monoclinic Y2TiMnGa2B in Cm | LDA (remark: doubtful: it includes the strain energy of another functional's geometry) | energy relative to the composition-weighted average of Y2Mn2Ga2B and Y2Ti2Ga2B in their C2/m forms 55.57 meV/atom